DFT results

Compound & System & Functional & Remark & Minimum H–Rh separation [Å] & Bader charge q$_{B}$ of the H impurity [e] & Additional expansion perpendicular to the boundary plane vs. the clean boundary [Å] \\
\hline
H at the Σ3 (111)[1-10] symmetric tilt grain boundary (coherent twin) in fcc Rh & interstitial, 3.2 solute atoms per nm² & r2SCAN & the solute's site lies off the boundary plane & 1.93 & -0.11 & 0.05 \\